When P substituting for Si in plane 3 (site 1, 4 Si neighbors) at the a-Ti0.33Si0.67/Si interface, sample 2 is calculated with r2SCAN (VASP, relaxed, k points: 4), the segregation energy from the bulk is -0.65 eV, the shift of the electron barrier is -0.539 eV and the volume added by the dopant is -1.27 Å³.
We ran r2SCAN (our DFT code, unrelaxed) on gallium incorporated on the silicon site surrounded by 1 Ti, 2 Ge and 2 Si (plane 2, site 2) in sample 2 of Si0.5Ge0.5 contacted with amorphous Ti0.50(Si,Ge)0.50 and found that its segregation energy from the bulk is -0.68 eV and its shift of the electron barrier is 0.232 eV.
We ran r2SCAN (VASP, unrelaxed) on the In dopant occupying Si site 1 in plane 1 of an amorphous Ti0.50Si0.50 contact to Si (3 Ti and 3 Si nearest neighbors, sample 11) and found that its segregation energy from the bulk is -1.47 eV and its shift of the electron barrier is 0.022 eV.
We ran HSE06 with spin–orbit coupling on Sb substituting for Si in plane 4 (site 1, 4 Si neighbors) at the a-Pt0.50Si0.50/Si interface, sample 3 and found that its segregation energy from the bulk is -0.88 eV and its shift of the electron barrier is -1.036 eV.